Calculated properties

At the r2SCAN level, IrSbTe (Pmn2_1, orthorhombic) shows a shear modulus (VRH average) of 77.23 GPa, a modulus of elasticity (Hill average) of 192.8 GPa, a Poisson's ratio (Voigt–Reuss–Hill average) of 0.248, a polycrystalline P-wave velocity of 4.681 km s⁻¹, an aggregate shear-wave velocity V_S of 2.709 km s⁻¹ and a Debye temperature from elastic constants of 313.8 K.

According to PBEsol+SOC, Co6SiSb (P4/mmm, tetragonal) has a density of electronic states g(E) within roughly 0.2 eV on either side of the Fermi level of 1.415 states/eV per atom, a highest spin moment of any atom of 0.587 μB and a largest single-atom μ_orb (magnitude) of 0.036 μB.

According to PBEsol, the copper nickel oxide Cu2NiO2 (C2/c, monoclinic) (uudd state) has a magnetic moment of 0.00 Bohr magnetons per atom.

At the r2SCAN level, In2AlSbAs2 (P-3m1) shows a crystallographic density D_x of 6.347 g/cm^3, a mean nearest-neighbour distance of 2.791 angstrom, an a of 3.950 angstrom, a lattice parameter c of 10.23 angstrom and a mean distance between the antimony site and the 6 closest atoms of 3.061 angstrom.

According to LDA, intermetallic Ba2Rh2Zn (C2/c, monoclinic) (remark: doubtful: it includes the strain energy of another functional's geometry) has an E_f of -0.26 eV per atom.

At the PBEsol level, Aurivillius-phase barium bismuth tantalate (I4/mmm, tetragonal) shows a median energy of optical transitions of 6.143 eV.

At the rev-vdW-DF2 level, digallium pentatelluride (Cmc2_1, orthorhombic) ([100] axis strained uniaxially by +0.8%) shows an elastic strain energy of 0.325 meV/atom and a uniaxial tensile stress (negative in compression) of 0.417 GPa.

At the SevenNet-0 (machine-learned potential) level, antiperovskite Ca3SnO shows a polycrystalline P-wave velocity of 5.025 km s⁻¹, an aggregate shear-wave velocity V_S of 2.861 km s⁻¹ and a Debye temperature from elastic constants of 334.3 K.

According to AM05, Tl2CdZnF6 (Fm-3m) has a bulk modulus B of 70 GPa.

At the r2SCAN level, the strontium gold aluminum germanide Sr2Au3AlGe4 (P-4m2, tetragonal) ([001] axis strained uniaxially by -0.8%) shows a calculated E_gap of 0.00 eV.

According to HSE06, ZnSiPSb (Cc, monoclinic) has a calculated direct band gap of 1.481 eV and a harmonic mean of the directional hole effective masses of 0.207 m_e.

At the r2SCAN level, intermetallic YRuIr (Imma, orthorhombic) (-3.6% isotropic strain within the (001) plane) shows an a of 4.976 angstrom, a b-axis length of 5.215 angstrom, a lattice parameter c of 8.038 angstrom, a crystallographic density D_x of 12.17 g/cm^3, a mean nearest-neighbour distance of 2.692 angstrom and a shortest center-to-vertex distance in the Ru coordination polyhedron of 2.488 angstrom.

According to AM05, Pb3STeSe (C2/m, monoclinic) (remark: doubtful) has a harmonic mean of the directional hole effective masses of 0.129 m_e.

According to PBEsol, carbon dioxide (C222_1, orthorhombic) has a conduction-band effective mass of 1.75 m_e.

According to WC, SrNiMnGe2 (I-4m2) (-1.5% biaxial strain in the (110) plane) has a magnetic moment of 0.55 Bohr magnetons per atom.

According to LDA, intermetallic TiCr2Co9 (P4/mmm, tetragonal) (remark: doubtful: it includes the strain energy of another functional's geometry) has an E_f of -0.18 eV per atom.